DFT results

With r²SCAN, we obtain for Hf2NZn (P63/mmc, No. 194) a colour CIELAB (L*) of 77, a colour CIELAB (a*) of 5, a colour CIELAB (b*) of -1 and a colour CIELAB (C*) of 5.
With r²SCAN, we obtain for Ga2Sc2Te (R-3m, No. 166) a colour CIELAB (L*) of 76, a colour CIELAB (a*) of -5, a colour CIELAB (b*) of 7 and a colour CIELAB (C*) of 9.
With r²SCAN, we obtain for CGaMoNb (P-3m1, No. 164) a colour CIELAB (L*) of 74, a colour CIELAB (a*) of 1, a colour CIELAB (b*) of -3 and a colour CIELAB (C*) of 3.
Calculations on Pd6AlGe (P4/mmm) with r²SCAN yield a colour CIELAB (L*) of 85, a colour CIELAB (a*) of -4, a colour CIELAB (b*) of 0.00 and a colour CIELAB (C*) of 4.
With r²SCAN, we obtain for Pd8Ti (I4/mmm, No. 139) a colour CIELAB (L*) of 85, a colour CIELAB (a*) of 0.00, a colour CIELAB (b*) of -2 and a colour CIELAB (C*) of 2.
Calculations on Ni2Sn2Zr (P4/nmm, No. 129) with r²SCAN yield a colour CIELAB (L*) of 77, a colour CIELAB (a*) of -1, a colour CIELAB (b*) of -1 and a colour CIELAB (C*) of 1.
With r²SCAN, we obtain for Ge3Ir4TaY2 (P-4m2, No. 115) a colour CIELAB (L*) of 71, a colour CIELAB (a*) of 2, a colour CIELAB (b*) of -2 and a colour CIELAB (C*) of 2.
With r²SCAN, we obtain for Y5NiCu4 (P4/mmm) a colour CIELAB (L*) of 69, a colour CIELAB (a*) of 4, a colour CIELAB (b*) of 6 and a colour CIELAB (C*) of 7.
Calculations on BHf3Sn (Cmcm, No. 63) with r²SCAN yield a colour CIELAB (L*) of 74, a colour CIELAB (a*) of 1, a colour CIELAB (b*) of 3 and a colour CIELAB (C*) of 3.
With r²SCAN, we obtain for Al3Ba2In4Zn (P-4m2, No. 115) a colour CIELAB (L*) of 82, a colour CIELAB (a*) of 0.00, a colour CIELAB (b*) of -3 and a colour CIELAB (C*) of 3.
With r²SCAN, we obtain for CaZn5Al2 (Immm) a colour CIELAB (L*) of 82, a colour CIELAB (a*) of -2, a colour CIELAB (b*) of -4 and a colour CIELAB (C*) of 5.
Calculations on BiIn8 (I4/mmm, No. 139) with r²SCAN yield a colour CIELAB (L*) of 94, a colour CIELAB (a*) of 1, a colour CIELAB (b*) of 1 and a colour CIELAB (C*) of 1.
Calculations on AuCeSb (P63/mmc, No. 194) with r2SCAN+rVV10 yield a colour CIELAB (L*) of 76, a colour CIELAB (a*) of -2, a colour CIELAB (b*) of 1 and a colour CIELAB (C*) of 2.
Calculations on SrRh2SiAs (I4mm) with r²SCAN yield a colour CIELAB (L*) of 74, a colour CIELAB (a*) of 2, a colour CIELAB (b*) of 3 and a colour CIELAB (C*) of 4.
Calculations on BaCuPd4Sb2 (R-3m, No. 166) with r²SCAN yield a colour CIELAB (L*) of 77, a colour CIELAB (a*) of -3, a colour CIELAB (b*) of 9 and a colour CIELAB (C*) of 9.
With r²SCAN, we obtain for Ag4Y3Zn4 (Immm, No. 71) a colour CIELAB (L*) of 86, a colour CIELAB (a*) of -4, a colour CIELAB (b*) of 15 and a colour CIELAB (C*) of 15.
With r²SCAN, we obtain for BaPd2Sb2 (P4/nmm, No. 129) a colour CIELAB (L*) of 71, a colour CIELAB (a*) of 14, a colour CIELAB (b*) of 21 and a colour CIELAB (C*) of 25.
With r²SCAN, we obtain for TaMo2Si6 (C222) a colour CIELAB (L*) of 77, a colour CIELAB (a*) of 0.00, a colour CIELAB (b*) of 0.00 and a colour CIELAB (C*) of 1.
Calculations on Ti3Mo2Pt (Cmmm) with r²SCAN yield a colour CIELAB (L*) of 80, a colour CIELAB (a*) of 2, a colour CIELAB (b*) of 3 and a colour CIELAB (C*) of 4.
With r2SCAN+rVV10, we obtain for BaBi2Sb (C2/m, No. 12) a colour CIELAB (L*) of 78, a colour CIELAB (a*) of 2, a colour CIELAB (b*) of -2 and a colour CIELAB (C*) of 3.
Calculations on TmPdSn (Pnma) with r²SCAN yield a colour CIELAB (L*) of 74, a colour CIELAB (a*) of 2, a colour CIELAB (b*) of 10 and a colour CIELAB (C*) of 10.
With r²SCAN, we obtain for Ir3MgSn4Sr2 (P-4m2, No. 115) a colour CIELAB (L*) of 78, a colour CIELAB (a*) of -4, a colour CIELAB (b*) of 14 and a colour CIELAB (C*) of 15.
Calculations on La4MgSn12 (Im-3m) with r²SCAN yield a colour CIELAB (L*) of 85, a colour CIELAB (a*) of 1, a colour CIELAB (b*) of 0.00 and a colour CIELAB (C*) of 1.
With r2SCAN+rVV10, we obtain for Au2BiSb (R-3m) a colour CIELAB (L*) of 91, a colour CIELAB (a*) of -2, a colour CIELAB (b*) of -3 and a colour CIELAB (C*) of 4.